Computed values

compound; space group; case; functional; remark; result
BaS2O6; R3; -; r2SCAN+D3(BJ); -; formation enthalpy -1.95 eV/atom
W2RuNi; P4/mmm; -; GGA-PBEsol; without LO-TO splitting; top zone-centre optical mode 241 1/cm
RuPd2NiGe2; P-4m2; +1.5% uniaxial strain along [001]; GGA-PBEsol; -; V/N 14.2 Å³ per atom
Ti4Co3Cu; Pmmm; under +1.5% shear between [100] and [010]; r²SCAN; "doubtful; without LO-TO splitting"; top zone-centre optical mode 296 1/cm
ScZn2Ge; P4/mmm; -; PET-MAD-S 1.6 (machine-learned potential); -; lowest q = 0 optical phonon frequency ν_opt (minus sign if imaginary) 80.40 1/cm
Zr3RhPd2Al3; P-62m; -; optB88-vdW; -; V/N 17.7 Å³ per atom
CaCu2Zn3; P6/mmm; -; GAM; -; V/N 17.7 Å³ per atom
In2Al2N3As; Cm; -; HSE; -; V/N 15.5 Å³ per atom
Cs2SrMg2S4; C2/m; under biaxial strain of +1.6% in the (001) plane; HSE; -; calculated VBM–CBM gap 3.60 eV
HgZn4SSe4; I-4m2; -; Stillinger-Weber (force field); -; "G_VRH 26.42 GPa; VRH Young's modulus 69.90 GPa; C11 99.13 GPa; C12 42.84 GPa; C13 52.85 GPa; C33 96.87 GPa"
Zn2PN3; Cmc21; +1% uniaxial strain along [100]; GGA-PBEsol; -; V/N 10.4 Å³ per atom
SbSO; I4/mmm; -1% axial strain in the [110] direction; r²SCAN; -; average strain perpendicular to the loading direction 0.216 %
AuAlSeTe; I2_12_12_1; -; SOGGA; doubtful: it includes the strain energy of another functional's geometry; formation enthalpy -0.24 eV/atom
CaYRh4; F-43m; -; TM; -; V/N 17.5 Å³ per atom
RbAgGaF5; Pmmm; -; PET-MAD-S 1.6 (machine-learned potential); -; formation enthalpy -2.53 eV/atom
BaScGeF; P4/nmm; -; SevenNet-0 (machine-learned potential); without LO-TO splitting; top zone-centre optical mode 247 1/cm